DFT results

[rev-vdW-DF2] N in place of one Sc atom 2.6 Å below the Sc-terminated ScSi(010) surface, axes c < a < b, N relaxes off the site: height of N above the clean surface's top atoms = -3.13 Å, displacement of N from the lattice site = 2.05 Å, distance from N to the nearest Si = 1.92 Å, distance from N to the nearest Sc = 2.12 Å, Bader charge of N = -1.94 e, largest displacement of a host atom = 0.28 Å